DFT results

Formula	Space group	Functional	Remark	LiBa4Bi3O12–LiSr4Bi3O12 mixing energy (Im-3m endmembers as reference) [meV per atom]
LiBa3SrBi3O12	R-3m, rhombohedral	DFT-r2SCAN	doubtful: the cell and its end members may not have kept one structure	0.987